DFT results

Crystal  Symmetry  System  Functional  Remark  Result
monoclinic Ag5F3Br2(100) surface  C2/m  t_film = 15.4 Å  GGA-PBEsol  -  work function Φ 5.51 eV
orthorhombic MnCr2WO8  Cmmm  V_O^{×} defect (next to 1 Cr, 1 Mn and 1 W), 24-atom supercell  GGA-PBEsol  not the ground state  average DOS within approximately ±0.4 eV of the Fermi level 0.387 states/eV per atom; spin polarization P close to the Fermi level 19.58 %; net spin magnetic moment per cell 17.65 μB; largest atomic spin magnetic moment 3.181 μB
rhombohedral Pt3TeSe5  R3  -  mBEEF  -  average DOS within approximately ±0.2 eV of the Fermi level 0.182 states/eV per atom
tetragonal NiPt(001) surface  I4_1/amd  t_film = 5.7 Å  GGA-PBEsol  -  average DOS within approximately ±0.2 eV of the Fermi level 1.864 states/eV per atom; spin polarization P close to the Fermi level -30.43 %; largest atomic spin magnetic moment 0.728 μB; orbital moment m_orb of the most strongly magnetic element 0.021 μB